First-principles data

With DFT-r2SCAN, we obtain for AlGa3Ge2O10 in #8 a mass density of 5.330 g cm⁻³, an avg. NN distance rNN of 1.863 Å, a lattice constant a of 9.681 Å, a unit cell dimension b of 3.641 Å, a length of lattice vector c of 9.570 Å and a cell angle beta (conventional cell) of 90.58 degrees.
With DFT-r2SCAN, we obtain for intermetallic Ir2Sn in #62 a mass density of 17.36 g cm⁻³, an avg. NN distance rNN of 2.686 Å, a lattice constant a of 5.683 Å, a unit cell dimension b of 4.109 Å, a length of lattice vector c of 8.243 Å and an avg. distance from Ir to its 13 NNs of 2.898 Å.